Calculated properties

bare tungsten(110), reaction HfCl4 → HfCl3* + Cl* at a full inhibitor layer of trimethylamine (bound by NMe3 → C3H8N* + ½ H2; 3.4 per nm²), less one molecule per cell,, A = 1.48 nm² per cell; r²SCAN+rVV10 (remark: the inhibitors move aside, over an unknown barrier); reacting Hf-Cl distance at the transition state 3.29 Å; reacting Cl-W distance at the transition state 2.51 Å
bare ruthenium(0001), reaction HfCl4 → HfCl3* + Cl* at a full inhibitor layer of trimethoxy(propyl)silane (bound by Si(nPr)(OMe)3 → SiC6H15O3* + ½ H2; 1.9 per nm²), less one molecule per cell,, A = 1.57 nm² per cell; r²SCAN+rVV10; reacting Hf-Cl distance at the transition state 3.15 Å; reacting Hf-Ru distance at the transition state 2.49 Å; reacting Cl-Ru distance at the transition state 2.54 Å